Computed values

crystal & system & method & remark & result \\
\hline
formation of adsorbed hydrogen and oxygen atoms from adsorbed OH on silicon-terminated hexagonal MoSi2(10-11) & - & harmonic transition-state theory on rev-vdW-DF2 & this method missed its lab check on barriers & lg(k_fwd/s⁻¹) at 200 °C 5.7; lg(k_fwd/s⁻¹) at 300 °C 7.0; lg(k_fwd/s⁻¹) at 400 °C 8.0; log10 of the reverse rate coefficient in s⁻¹ per surface site at 300 °C, for unit coverages of the reacting species 3.7 \\
the reaction Rh(PF3)* → Rh* + PF3* on Al/Rh-terminated RhAl(110) & - & harmonic transition-state theory on r²SCAN+rVV10//rev-vdW-DF2 & the same calculation in rev-vdW-DF2 missed its lab check on barriers & lg(k_fwd/s⁻¹) at 200 °C 2.1; lg(k_fwd/s⁻¹) at 300 °C 3.9; lg(k_fwd/s⁻¹) at 400 °C 5.1; log10 of the reverse rate coefficient in s⁻¹ per surface site at 300 °C, for unit coverages of the reacting species 3.9 \\
reaction Sc(CH3NCH2)(N(CH3)2)2* → Sc(N(CH3)2)2* + CH3NCH2* on Al/Sc-terminated Al3Sc(111) & - & harmonic transition-state theory on optB88-vdW//rev-vdW-DF2 & the same calculation in rev-vdW-DF2 missed its lab check on barriers & lg(k_fwd/s⁻¹) at 200 °C 8.4; lg(k_fwd/s⁻¹) at 300 °C 9.2; lg(k_fwd/s⁻¹) at 400 °C 9.8; log10 of the reverse rate coefficient in s⁻¹ per surface site at 300 °C, for unit coverages of the reacting species 7.9 \\
AlF3* → AlF2* + F* on Mo(321) & - & harmonic transition-state theory on rev-vdW-DF2 & this method missed its lab check on barriers & lg(k_fwd/s⁻¹) at 200 °C 9.6; lg(k_fwd/s⁻¹) at 300 °C 10.2; lg(k_fwd/s⁻¹) at 400 °C 10.7; log10 of the reverse rate coefficient in s⁻¹ per surface site at 300 °C, for unit coverages of the reacting species 8.2; log10 of the reaction probability per gas-surface collision at 300 °C 0.0 \\
loss of one H atom from adsorbed CH3OH to the Al/Co-terminated CoAl(110) surface, leaving CH2OH* and H* & - & harmonic transition-state theory on r²SCAN+rVV10//rev-vdW-DF2 & the same calculation in rev-vdW-DF2 missed its lab check on barriers; the slab's lower magnetic state isn't used & lg(k_fwd/s⁻¹) at 200 °C 7.5; lg(k_fwd/s⁻¹) at 300 °C 8.2; lg(k_fwd/s⁻¹) at 400 °C 8.7; log10 of the reverse rate coefficient in s⁻¹ per surface site at 300 °C, for unit coverages of the reacting species 2.1; log10 of the reaction probability per gas-surface collision at 300 °C -2.3 \\
CHC(O)CHCCHC* dissociation into CCHCCHCO* and CH* on Ru(0001) & - & harmonic transition-state theory on r²SCAN+rVV10//rev-vdW-DF2 & the same calculation in rev-vdW-DF2 missed its lab check on barriers & lg(k_fwd/s⁻¹) at 200 °C 10.0; lg(k_fwd/s⁻¹) at 300 °C 10.7; lg(k_fwd/s⁻¹) at 400 °C 11.2; log10 of the reverse rate coefficient in s⁻¹ per surface site at 300 °C, for unit coverages of the reacting species 2.4 \\
the reaction Rh(CH2CHCHCH2)(Cp)* + H* → Rh(CH2CHCHCH2)* + CpH* on Rh(111) & - & harmonic transition-state theory on r²SCAN+rVV10//rev-vdW-DF2 & the same calculation in rev-vdW-DF2 missed its lab check on barriers; the saddle is only one stage's, and another may be higher; a lower path, on which other bonds change too, may exist; DFT didn't follow the whole path; the slab's lower magnetic state isn't used & log10 of the forward rate constant in s⁻¹ at 200 °C, per site at unit coverages -5.4; log10 of the forward rate constant in s⁻¹ at 300 °C, per site at unit coverages -2.3; log10 of the forward rate constant in s⁻¹ at 400 °C, per site at unit coverages -0.1; log10 of the reverse rate coefficient in s⁻¹ per surface site at 300 °C, for unit coverages of the reacting species -0.7 \\
MoO2(NH)Br2* → MoO2Br2* + NH* on the Mo/N-terminated β-Mo2N(001) surface & - & harmonic transition-state theory on optB88-vdW//rev-vdW-DF2 & the same calculation in rev-vdW-DF2 missed its lab check on barriers & lg(k_fwd/s⁻¹) at 200 °C -0.2; lg(k_fwd/s⁻¹) at 300 °C 2.2; lg(k_fwd/s⁻¹) at 400 °C 3.8; log10 of the reverse rate coefficient in s⁻¹ per surface site at 300 °C, for unit coverages of the reacting species -8.9 \\
dissociation step *CCCC → *CCC + *C on the Si-terminated (10-12) facet of NbSi2 & - & harmonic transition-state theory on RPBE//rev-vdW-DF2 & the surface itself rearranges & lg(k_fwd/s⁻¹) at 200 °C -2.7; lg(k_fwd/s⁻¹) at 300 °C 0.2; lg(k_fwd/s⁻¹) at 400 °C 2.2 \\
dissociation of adsorbed Al(C2H5)2F into adsorbed Al(C2H5)2 and an adsorbed F atom on Al-terminated γ-TiAl(110) & - & harmonic transition-state theory on optB88-vdW//rev-vdW-DF2 & the same calculation in rev-vdW-DF2 missed its lab check on barriers; a reactant or product has no intact minimum & lg(k_fwd/s⁻¹) at 200 °C 7.6; lg(k_fwd/s⁻¹) at 300 °C 8.6; lg(k_fwd/s⁻¹) at 400 °C 9.3; log10 of the reaction probability per gas-surface collision at 300 °C 0.0 \\
the reaction CH3NCH* → CH3NC* + H* on Si/Ti-terminated C54-TiSi2(131) (axes a < b < c) & - & harmonic transition-state theory on RPBE//rev-vdW-DF2 & - & lg(k_fwd/s⁻¹) at 200 °C 7.9; lg(k_fwd/s⁻¹) at 300 °C 9.0; lg(k_fwd/s⁻¹) at 400 °C 9.8; log10 of the reverse rate coefficient in s⁻¹ per surface site at 300 °C, for unit coverages of the reacting species 10.4 \\
Hf(NH3)Cl4* → Hf(HCl)(NH2)Cl3* on Hf/N-terminated HfN(100) & - & harmonic transition-state theory on optB88-vdW//rev-vdW-DF2 & the same calculation in rev-vdW-DF2 missed its lab check on barriers; the program warned about an electronic state & lg(k_fwd/s⁻¹) at 200 °C -3.6; lg(k_fwd/s⁻¹) at 300 °C -0.8; lg(k_fwd/s⁻¹) at 400 °C 1.2; lg(k_rev/s⁻¹) at 300 °C 11.4 \\
COOH* → COH* + O* on Cu(111) & - & harmonic transition-state theory on r²SCAN+rVV10//rev-vdW-DF2 & the same calculation in rev-vdW-DF2 missed its lab check on barriers; probably too high; only an estimate, as no saddle converged & lg(k_fwd/s⁻¹) at 200 °C -6.6; lg(k_fwd/s⁻¹) at 300 °C -3.0; lg(k_fwd/s⁻¹) at 400 °C -0.4; log10 of the reverse rate coefficient in s⁻¹ per surface site at 300 °C, for unit coverages of the reacting species 7.7 \\
H2O* → OH* + H* on W(110) & - & harmonic transition-state theory on optB88-vdW//rev-vdW-DF2 & the same calculation in rev-vdW-DF2 missed its lab check on barriers & lg(k_fwd/s⁻¹) at 200 °C 8.7; lg(k_fwd/s⁻¹) at 300 °C 9.3; lg(k_fwd/s⁻¹) at 400 °C 9.8; log10 of the reverse rate coefficient in s⁻¹ per surface site at 300 °C, for unit coverages of the reacting species -1.9; log10 of the reaction probability per gas-surface collision at 300 °C -0.3 \\
the reaction CH4* → CH3* + H* on Si-terminated HfSi(210) (axes b < c < a) & - & harmonic transition-state theory on rev-vdW-DF2 & this method missed its lab check on barriers & lg(k_fwd/s⁻¹) at 200 °C 2.1; lg(k_fwd/s⁻¹) at 300 °C 3.9; lg(k_fwd/s⁻¹) at 400 °C 5.1; log10 of the reverse rate coefficient in s⁻¹ per surface site at 300 °C, for unit coverages of the reacting species 9.2; log10 of the reaction probability per gas-surface collision at 300 °C -8.0 \\
CH2OH* → CH2* + OH* on TaN(10-11) (ε phase, N-term.) & - & harmonic transition-state theory on rev-vdW-DF2 & this method missed its lab check on barriers & lg(k_fwd/s⁻¹) at 200 °C 9.4; lg(k_fwd/s⁻¹) at 300 °C 10.0; lg(k_fwd/s⁻¹) at 400 °C 10.5; log10 of the reverse rate coefficient in s⁻¹ per surface site at 300 °C, for unit coverages of the reacting species -9.5 \\
reaction WOF4* + SiH3* → WOF3* + SiH3F* on the Si-terminated tetragonal WSi2(112) surface & - & harmonic transition-state theory on RPBE//rev-vdW-DF2 & the path may rise further; only an estimate, as no saddle converged & log10 of the forward rate constant in s⁻¹ at 200 °C, per site at unit coverages 4.3; log10 of the forward rate constant in s⁻¹ at 300 °C, per site at unit coverages 5.4; log10 of the forward rate constant in s⁻¹ at 400 °C, per site at unit coverages 6.2; log10 of the reverse rate coefficient in s⁻¹ per surface site at 300 °C, for unit coverages of the reacting species 0.6 \\
reaction cyclo[CH(SiH3)CHCHCHCH]* → cyclo[CH(SiH2)CHCHCHCH]* + H* on Si-terminated TiSi(210) (axes b < c < a) & - & harmonic transition-state theory on optB88-vdW//rev-vdW-DF2 & the same calculation in rev-vdW-DF2 missed its lab check on barriers & lg(k_fwd/s⁻¹) at 200 °C 11.2; lg(k_fwd/s⁻¹) at 300 °C 11.6; lg(k_fwd/s⁻¹) at 400 °C 11.8; log10 of the reverse rate coefficient in s⁻¹ per surface site at 300 °C, for unit coverages of the reacting species 11.1; log10 of the reaction probability per gas-surface collision at 300 °C 0.0 \\
H loss from cyclic C(CHC)CHCHCHCH* to cyclic C(CHC)CCHCHCH* and adsorbed H on Al-terminated RuAl(100) & - & harmonic transition-state theory on RPBE//rev-vdW-DF2 & the program warned about an electronic state & lg(k_fwd/s⁻¹) at 200 °C -1.6; lg(k_fwd/s⁻¹) at 300 °C 0.9; lg(k_fwd/s⁻¹) at 400 °C 2.6; log10 of the reverse rate coefficient in s⁻¹ per surface site at 300 °C, for unit coverages of the reacting species 3.7 \\
reaction EtCpH* → (EtCp)* + H* on Ni-terminated δ-Ni2Si(100) (axes b < a < c) & EtCpH: 1-ethylcyclopentadiene & harmonic transition-state theory on RPBE//rev-vdW-DF2 & - & lg(k_fwd/s⁻¹) at 200 °C 6.0; lg(k_fwd/s⁻¹) at 300 °C 7.3; lg(k_fwd/s⁻¹) at 400 °C 8.3; log10 of the reverse rate coefficient in s⁻¹ per surface site at 300 °C, for unit coverages of the reacting species 7.6; log10 of the reaction probability per gas-surface collision at 300 °C -5.3 \\
reaction Ni(CH2CCH2)(Cp)* → Ni(Cp)* + CH2CCH2* on Si-terminated NiSi2(111) & - & harmonic transition-state theory on rev-vdW-DF2 & this method missed its lab check on barriers; the barrier may be far too high, as the path may not begin at the reactant's lowest pose & lg(k_fwd/s⁻¹) at 200 °C 7.7; lg(k_fwd/s⁻¹) at 300 °C 8.7; lg(k_fwd/s⁻¹) at 400 °C 9.4; log10 of the reverse rate coefficient in s⁻¹ per surface site at 300 °C, for unit coverages of the reacting species 3.2 \\
the reaction CoCl2* + H* → CoCl* + HCl* on Si-terminated CoSi2(111) & - & harmonic transition-state theory on r²SCAN+rVV10//rev-vdW-DF2 & the same calculation in rev-vdW-DF2 missed its lab check on barriers; the saddle is only one stage's, and another may be higher; DFT didn't follow the whole path & log10 of the forward rate constant in s⁻¹ at 200 °C, per site at unit coverages 0.4; log10 of the forward rate constant in s⁻¹ at 300 °C, per site at unit coverages 3.0; log10 of the forward rate constant in s⁻¹ at 400 °C, per site at unit coverages 4.8; log10 of the reverse rate coefficient in s⁻¹ per surface site at 300 °C, for unit coverages of the reacting species 13.1 \\
the reaction Ir(acac)(CO)2* → Ir(acac)(CO)* + CO* on Ir(111) precovered with 5.0 O per nm² & 1.61 nm² cell, acac: acetylacetonate & harmonic transition-state theory on rev-vdW-DF2 & this method missed its lab check on clean surfaces' barriers; may be too fast, as any rise to the separated fragments isn't counted & lg(k_fwd/s⁻¹) at 200 °C 7.2; lg(k_fwd/s⁻¹) at 300 °C 8.2; lg(k_fwd/s⁻¹) at 400 °C 9.0; log10 of the probability of reaction per impinging gas molecule at 300 °C, provided the layer does not block it 0.0 \\
SiH2N(CH3)2* dissociation into N(CH3)2* and SiH2* on the Ni/Si-terminated NiSi(111) surface & - & harmonic transition-state theory on r²SCAN+rVV10//rev-vdW-DF2 & the same calculation in rev-vdW-DF2 missed its lab check on barriers & lg(k_fwd/s⁻¹) at 200 °C 6.4; lg(k_fwd/s⁻¹) at 300 °C 7.6; lg(k_fwd/s⁻¹) at 400 °C 8.4; log10 of the reverse rate coefficient in s⁻¹ per surface site at 300 °C, for unit coverages of the reacting species 6.4 \\
reaction AlH(iPr-amd)* → Al(iPr-amd)* + H* on Al-terminated θ-CuAl2(001) & iPr-amd: N,N'-diisopropylacetamidinate & harmonic transition-state theory on rev-vdW-DF2 & this method missed its lab check on barriers & lg(k_fwd/s⁻¹) at 200 °C 8.7; lg(k_fwd/s⁻¹) at 300 °C 9.9; lg(k_fwd/s⁻¹) at 400 °C 10.7; log10 of the reverse rate coefficient in s⁻¹ per surface site at 300 °C, for unit coverages of the reacting species 12.5 \\
reaction CHCHCHCHCCCHCH* → CHCHCCCHCH* + C2H2* on Si-terminated IrSi(011) (axes b < a < c) & - & harmonic transition-state theory on rev-vdW-DF2 & this method missed its lab check on barriers & lg(k_fwd/s⁻¹) at 200 °C 0.2; lg(k_fwd/s⁻¹) at 300 °C 2.5; lg(k_fwd/s⁻¹) at 400 °C 4.2; log10 of the reverse rate coefficient in s⁻¹ per surface site at 300 °C, for unit coverages of the reacting species 1.0 \\
elementary step CH2CCHCCH* → CHCCHCCH* + H* on the Si-terminated (011) surface of PtSi (axes b < a < c) & - & harmonic transition-state theory on rev-vdW-DF2 & this method missed its lab check on barriers & lg(k_fwd/s⁻¹) at 200 °C -3.6; lg(k_fwd/s⁻¹) at 300 °C -0.7; lg(k_fwd/s⁻¹) at 400 °C 1.4; log10 of the reverse rate coefficient in s⁻¹ per surface site at 300 °C, for unit coverages of the reacting species 0.3; log10 of the reaction probability per gas-surface collision at 300 °C 0.0 \\
the reaction CH2NH* → CH2* + NH* on N/Ti-terminated TiN(100) & - & harmonic transition-state theory on optB88-vdW//rev-vdW-DF2 & the same calculation in rev-vdW-DF2 missed its lab check on barriers; the barrier may be too low, as DFT didn't follow the whole path & lg(k_fwd/s⁻¹) at 200 °C -3.4; lg(k_fwd/s⁻¹) at 300 °C -0.5; lg(k_fwd/s⁻¹) at 400 °C 1.6; log10 of the reverse rate coefficient in s⁻¹ per surface site at 300 °C, for unit coverages of the reacting species 8.7; log10 of the reaction probability per gas-surface collision at 300 °C -7.7 \\
reaction Al(C2H5)2(dmap)* → Al(C2H5)(dmap)* + C2H5* on Al/Ni-terminated NiAl(110) & dmap: 1-dimethylamino-2-propoxide & harmonic transition-state theory on r²SCAN+rVV10//rev-vdW-DF2 & the same calculation in rev-vdW-DF2 missed its lab check on barriers & lg(k_fwd/s⁻¹) at 200 °C 9.5; lg(k_fwd/s⁻¹) at 300 °C 10.1; lg(k_fwd/s⁻¹) at 400 °C 10.4; log10 of the reverse rate coefficient in s⁻¹ per surface site at 300 °C, for unit coverages of the reacting species 9.1; log10 of the reaction probability per gas-surface collision at 300 °C 0.0 \\
conversion of adsorbed AlH(CH3)2F and adsorbed IrF5 into adsorbed Ir(CH3)F5 and adsorbed AlH(CH3)F on Al/Ir-terminated IrAl(110) & - & harmonic transition-state theory on RPBE//rev-vdW-DF2 & a bond is so stretched that an adsorbate may be little more than its pieces; the barrier may be far too high, as the path may not begin at the reactant's lowest pose; only an estimate, as no saddle converged & log10 of the forward rate constant in s⁻¹ at 200 °C, per site at unit coverages -10.0; log10 of the forward rate constant in s⁻¹ at 300 °C, per site at unit coverages -5.7; log10 of the forward rate constant in s⁻¹ at 400 °C, per site at unit coverages -2.7; log10 of the reverse rate coefficient in s⁻¹ per surface site at 300 °C, for unit coverages of the reacting species -4.1 \\
the reaction cyclo[CH2CH2CH2CHCH]* → cyclo[CH2CH2CHCHCH]* + H* on Si-terminated Mo5Si3(110) & - & harmonic transition-state theory on rev-vdW-DF2 & this method missed its lab check on barriers & lg(k_fwd/s⁻¹) at 200 °C 4.7; lg(k_fwd/s⁻¹) at 300 °C 6.2; lg(k_fwd/s⁻¹) at 400 °C 7.2; log10 of the reverse rate coefficient in s⁻¹ per surface site at 300 °C, for unit coverages of the reacting species 8.1; log10 of the reaction probability per gas-surface collision at 300 °C 0.0 \\